When Sr2CaIrO6 (I4/m) is calculated with r2SCAN, the nearest neighbours (Ir–O) is 1.92 Å, the nearest neighbours (Ca–O) is 2.23 Å and the nearest neighbours (Sr–O) is 2.59 Å.

We ran r2SCAN on LiGdRhSb (F-43m) and found that its nearest neighbours (Gd–Rh) is 2.88 Å, its nearest neighbours (Li–Gd) is 2.88 Å and its nearest neighbours (Li–Sb) is 2.88 Å.

We ran r2SCAN on Mg3PdAu2Ga3 (P-62m) and found that its nearest neighbours (Pd–Ga) is 2.61 Å, its nearest neighbours (Au–Ga) is 2.70 Å and its nearest neighbours (Mg–Pd) is 2.81 Å.

When Ta4AlC2As (#187) is calculated with r2SCAN, the nearest neighbours (Ta–C) is 2.19 Å, the nearest neighbours (Ta–As) is 2.64 Å and the nearest neighbours (Ta–Al) is 2.85 Å.

We ran r2SCAN on YCuSi (P63/mmc) and found that its nearest neighbours (Cu–Si) is 2.37 Å and its nearest neighbours (Y–Cu) is 3.05 Å.

When RbCaInBr6 (#163) is calculated with r²SCAN+rVV10, the nearest neighbours (In–Br) is 2.69 Å, the nearest neighbours (Ca–Br) is 2.88 Å and the nearest neighbours (Rb–Br) is 3.36 Å.

We ran r2SCAN on La2AuO2 (#139) and found that its nearest neighbours (La–O) is 2.38 Å and its nearest neighbours (La–Au) is 3.49 Å.

When Ba2Pd4Sn3Sb (#115) is calculated with r2SCAN, the nearest neighbours (Pd–Sn) is 2.70 Å, the nearest neighbours (Pd–Sb) is 2.76 Å and the nearest neighbours (Ba–Pd) is 3.57 Å.